First-principles data

crystal	symmetry	functional	calculated band gap [eV]
Y2OsO6	P42/mnm	HSE06 hybrid DFT	0.79